First-principles data

Calculations on BaUO2Br6 (space group P1, No. 1) (window: 200 232) with DFT (PBEsol) yield a strongest infrared line between 200 and 232 cm⁻¹ of 226 cm⁻¹, a strength of the strongest infrared line between 200 and 232 cm⁻¹ of 79 km/mol per formula unit, a strength per volume of all the infrared lines between 200 and 232 cm⁻¹ of 0.24 km/mol per Å³, a share of the strongest infrared line between 200 and 232 cm⁻¹ in the strength of all of 4 % and a highest vibration at Γ, without the longitudinal shift of 835 cm⁻¹.